Simulation summary

aqueous [BiCl4(H2O)2]⁻, octahedral, singlet; ωB97M-V/SMD//B3LYP-D4 with no outer waters; IAO charge on Bi 1.38 e; ⟨q_IAO⟩ of the Cl ligands -0.64 e; mean net charge per inner-sphere water molecule in the intrinsic atomic orbital basis 0.09 e; most positive IAO partial charge among the hydrogen atoms 0.425 e
aqueous [Bi(C2H5NO2)(OH)(H2O)3]²⁺, distorted pentagonal pyramidal, singlet, ligand bound by 2 carboxyl O, protonated at amine N; ligand, in any protonation state: glycinate; ωB97M-V/SMD//B3LYP-D4 with no outer waters; IAO charge on Bi 1.79 e; intrinsic atomic orbital charge on the glycinate ligand 0.32 e; mean net charge per inner-sphere water molecule in the intrinsic atomic orbital basis 0.14 e; IAO charge on the hydroxide ligand -0.53 e; most positive IAO partial charge among the hydrogen atoms 0.435 e
neutral complex [Bi(OH)3] in water, trigonal pyramidal, singlet; ωB97M-V/SMD//B3LYP-D4 with no outer waters; IAO charge on Bi 1.74 e; IAO charge per coordinated OH group (avg.) -0.58 e; most positive IAO partial charge among the hydrogen atoms 0.389 e